Computed values

Pt$_5$Ru in Cmmm
functional: HSE06
calculated band-gap energy: 0.0 eV